{"compound": "Ni3Cu", "space_group": "No. 12", "method": "r²SCAN", "magnetic moment per atom [μB per atom]": 0.48}